DFT results

Compound & Space group & Functional & Result \\
\hline
Fr2VBr6 & I4/mmm & r²SCAN+U+rVV10 & electron density of states mass 1.3 m_e; effective density of conduction states at 300 K 3.6e+19 per cm³; distance to the next conduction band of its spin 0.22 eV; distance to the conduction bottom of the other spin 0.95 eV; hole mass 2.0 m_e; hole density of states mass 4.3 m_e \\
magnesium indium vanadium oxide (MgInVO4) & No. 91 & r²SCAN+U & electron density of states mass 0.47 m_e; effective density of conduction states at 300 K 8.2e+18 per cm³; distance to the next conduction band of its spin 0.28 eV; hole mass 9.7 m_e; hole density of states mass 13 m_e; effective density of valence states at 300 K 1.2e+21 per cm³ \\
rubidium potassium iodide (RbKI2) & No. 166 & r²SCAN+rVV10 & electron density of states mass 0.34 m_e; effective density of conduction states at 300 K 4.9e+18 per cm³; distance to the next conduction band 1.40 eV; hole mass 2.4 m_e; hole density of states mass 4.3 m_e; effective density of valence states at 300 K 2.2e+20 per cm³ \\
cesium barium bromide (CsBa2Br5) & No. 14 & r²SCAN+rVV10 & electron density of states mass 0.69 m_e; effective density of conduction states at 300 K 1.4e+19 per cm³; distance to the next conduction band 0.18 eV; hole mass 5.8 m_e; hole density of states mass 4.9 m_e; effective density of valence states at 300 K 2.7e+20 per cm³ \\
magnesium oxide (MgO) & No. 72 & r²SCAN & electron density of states mass 0.41 m_e; effective density of conduction states at 300 K 6.6e+18 per cm³; distance to the next conduction band 2.96 eV; hole mass 1.1 m_e; hole density of states mass 1.3 m_e; effective density of valence states at 300 K 3.9e+19 per cm³ \\
cesium rubidium iron chloride (CsRbFe2Cl8) & No. 12 & r²SCAN+U+rVV10 & electron density of states mass 16 m_e; effective density of conduction states at 300 K 1.7e+21 per cm³; distance to the next conduction band of its spin 0.00 eV; hole mass 3.6 m_e; hole density of states mass 4.0 m_e; effective density of valence states at 300 K 2e+20 per cm³ \\
ZnIn2TeS3 & No. 1 & r²SCAN+rVV10 & electron density of states mass 0.19 m_e; effective density of conduction states at 300 K 2.1e+18 per cm³; distance to the next conduction band 1.29 eV; hole mass 0.53 m_e; hole density of states mass 0.93 m_e; effective density of valence states at 300 K 2.3e+19 per cm³ \\
In2P2O7 & No. 14 & r²SCAN & electron density of states mass 1.7 m_e; effective density of conduction states at 300 K 5.7e+19 per cm³; distance to the next conduction band 0.00 eV; hole mass 5.7 m_e; hole density of states mass 7.0 m_e; effective density of valence states at 300 K 4.6e+20 per cm³ \\